{"compound": "W(110), with half a layer of O in threefold hollows (2×1)", "system": "recoil ejection of O from the surface, kick 50° from the outward normal at a random open azimuth to the O atom, which has 3 O-W bonds to the surface and is outermost, 1.13 nm² cell at 0 K", "method": "r²SCAN", "pre-kick mean O-W bond length to the surface [angstrom]": 2.05, "net atomic charge from Bader analysis of the O atom about to be kicked [e]": -1.04, "average net atomic charge (Bader) per W atom bonded to it before the recoil is applied [e]": 0.51}